orthorhombic Br5CuHgZn in C222 by r²SCAN+rVV10 -> mean atomic volume 28 A^3/atom
(111) tetragonal Ni2Si2Th surface in P4/nmm, no spin by r²SCAN -> work function φ 4.0 eV
orthorhombic NaO4PtRh in Imma by r²SCAN -> enthalpy of formation -1.1 eV atom⁻¹
La3Ge4Si2N11 in P4bm by at 0 K, r²SCAN -> maximum clamped Pockels coefficient r^S 1.98 pm/V, highest clamped EO figure of merit n³r 25.3 pm/V, clamped n³r/ε in the optimal direction (ε parallel to the applied field) 2.03 pm/V
cubic Be4O7W in F-43m by r²SCAN -> ρ 5.04 g cm⁻³, formation energy with respect to competing phases 36 meV/atom, cohesion energy 6.31 eV atom⁻¹
tetragonal BeLi2S4Si in I-4 by HSE06 -> mean atomic volume 18 A^3/atom
LiSc2CoC4 in Immm by PBEsol -> enthalpy of formation -0.3 eV atom⁻¹
orthorhombic Mg2OS in Pmmn by DD-r²SCANH -> smallest vertical gap relative to the band gap E_g, both from DD-r2SCANH 0.01 eV
monoclinic N6NbSc5 in C2/m by r²SCAN -> K_0 233 GPa
tetragonal SSnTh in P4/nmm by r²SCAN+rVV10 -> K_0 97 GPa
(21-31) rhombohedral OPb surface in R3 by r²SCAN -> surface formation energy 0.5 J/m²
monoclinic AgBiO2 in Pc by optB86b-vdW -> enthalpy of formation -0.8 eV atom⁻¹
cubic CDy8P6 in Fm-3m by r²SCAN -> enthalpy of formation -1.6 eV atom⁻¹
orthorhombic O3TiV in Pna21 by r²SCAN+U -> K_0 143 GPa
triclinic Br6H8O8Zn5 in P-1 by r²SCAN+rVV10 -> enthalpy of formation -1.1 eV atom⁻¹
cubic In5La3O12 in Ia-3d, wavelength: 213, thickness: 1200, diameter: 40, bias: 3, gap: HSE06, bands: semilocal by a photodiode's simulation (drift-diffusion, with HSE06's gap and AMSET on r²SCAN's bands) -> PD bandwidth 11.73 GHz, quantum efficiency at a wavelength of 213 nm 100 %, efficiency-bandwidth product 11.73 GHz, photocurrent density at saturation 1635.0 A/cm²
rhombohedral CaCo2RuSb4TaTiV in R3m by HSE06 -> theoretical smallest direct band-gap energy E_g,dir 1.30 eV
tetragonal MgO2Zn in P-4m2 by r²SCAN -> mean atomic volume 12 A^3/atom
zircon-type O4VYb by r²SCAN -> enthalpy of formation -3.1 eV atom⁻¹
cubic CaSnSr in F-43m by r²SCAN -> K_0 30 GPa
hexagonal HfN2Nb in P63/mmc by r²SCAN -> magnetic moment 0.0 μ_B/atom
rhombohedral BiGaGe2Te6 in R3, temperature: 600, bands: hse06, carriers: holes, doping: 19 by perturbation theory (r²SCAN) -> electronic dielectric constant supplied to AMSET 15.6
tetragonal AlB2W2 in P4/mbm by r²SCAN+rVV10 -> enthalpy of formation -0.3 eV atom⁻¹
monoclinic GdKNaS4Sc in P2/m by Meep, on r²SCAN with the gap of HSE06 -> wire-grid PER at 193 nm 59.3 dB, 193 nm transmittance as a wire-grid polarizer 28 %
orthorhombic Ca3Hg3Sb4 in Cmc21 by HSE06 -> theoretical VBM–CBM gap 0.0 eV
(001) tetragonal CdP4Zn surface in P41 by r²SCAN -> surface formation energy 0.6 J/m²
IrTe2 in P-1 by r²SCAN -> hyperbolic window width ΔE 0.08 eV, chroma 1, lightness in CIE L*a*b* colour space 76, a* value 1, yellowness (b*) -1, lowest principal plasma energy 2.08 eV
trigonal LaO6SbSn in P312 by r²SCAN -> electronic dielectric permittivity ε_el (r2SCAN meta-GGA) 3.69
orthorhombic SiTe2 in Fdd2 by r²SCAN -> ρ 4.23 g cm⁻³, formation energy with respect to competing phases 15 meV/atom, cohesion energy 3.16 eV atom⁻¹ [experiment: SiTe2 (phase not stated): density 4.39 g/cm³]
rhombohedral SSc2Si in R-3m by r²SCAN -> ρ 3.24 g cm⁻³, cohesion energy 5.34 eV atom⁻¹, total DOS at the Fermi energy 0.235 per eV per atom
hexagonal C2GeV3 in P63/mmc by r²SCAN -> ρ 6.37 g cm⁻³, formation energy with respect to competing phases 33 meV/atom, cohesion energy 6.06 eV atom⁻¹, total DOS at the Fermi energy 0.70 per eV per atom
rhombohedral B2O6SnZn in R-3 by HSE06 -> theoretical smallest direct band-gap energy E_g,dir 5.58 eV, ρ 5.18 g cm⁻³, formation energy with respect to competing phases 32 meV/atom